First-principles data

1. amorphous InGaZnO4 of low density (4.75 g/cm³), O atom (of a hydroxyl; neighbours Zn at 2.02 Å (which has 4 O), Zn at 2.12 Å (4 O), In at 2.15 Å (5 O); H at 0.978 Å; 0.98 Å from the defect) at interstitial H (charge +1; as a hydroxyl; nearest metals Zn at 2.3 Å, Zn at 2.4 Å, In at 2.6 Å, Zn at 2.7 Å and Ga at 2.9 Å): LAK on r2SCAN geometries (remark: such values missed their lab check; a learned potential made the glass) NQCC C_Q for ¹⁷O -5.97 MHz, EFG asymmetry parameter η 0.59